First-principles data

Formula  Space group  Theory  C_abs/V of a small sphere in water (400–700 nm) [μm²/μm³]  C_abs/V of a small sphere in water (700–1350 nm) [μm²/μm³]
Zr2IrGa2  P4/mbm, tetragonal  r²SCAN  12  5.0
Ir2HfAl  I4/mmm, tetragonal  r²SCAN  14  1.8
Sc6Bi3Sb2Te  C2/m, monoclinic  r2SCAN+rVV10  12  5.0
MgAg4Zn3  Pmm2, orthorhombic  r²SCAN  16  2.7
SrMg4In  Pmma, orthorhombic  r²SCAN  11  2.9
Mg3Au2Ga  P4/mmm, tetragonal  r²SCAN  10  1.1
Ba10As4O3  I4/mmm, tetragonal  r2SCAN+rVV10  8.3  13
LaMgNi2Zn2  P-3m1, trigonal  r²SCAN  20  4.5
LaTa2Al4  I4/mmm, tetragonal  r²SCAN  12  5.5
La3Ni4Ge2  C2/m  r²SCAN  20  5.0
YInGe  Cmcm  r²SCAN  12  3.8
Cs3Ag2HgCl9  P-3m1, trigonal  r2SCAN+rVV10  4.9  33
La4Sb2N2Se  C2/m  r2SCAN+rVV10  6.4  2.1
TaAuAl  P4/nmm, tetragonal  r²SCAN  14  4.5
WAl14  P42/mnm, tetragonal  r²SCAN  6.0  1.9
Au2Zn8Ga  C2/m, monoclinic  r²SCAN  8.3  1.7
cubic perovskite strontium ferrate(IV)  Pm-3m, cubic  r2SCAN+U  15  17
V2MnRh3  Cmmm, orthorhombic  r²SCAN  8.0  3.0
Sc5Ag3  P63/mcm, hexagonal  r²SCAN  23  7.0
Ca3Au2Bi2  Cmmm  r2SCAN+rVV10  22  5.7
LaSc2NiRh2Sn3  Amm2  r²SCAN  12  4.2
CeNi5B2  Immm, orthorhombic  r²SCAN  13  3.2
PdAu3Ga3  C2/m, monoclinic  r²SCAN  16  3.6
CaPd3V4O12  R-3, rhombohedral  r2SCAN+U  10  6.5